HSE06 predicts that ZnTlGaO4 (R3m, #160) (under 4.5 GPa pressure) has a computed band gap of 2.04 eV.

LDA predicts that ordered K0.5Na1.5Ga3 (I4mm, #107) (biaxial ε_∥ = +3%, (001) plane) has a mean biaxial stress (tension positive) of 2.688 GPa.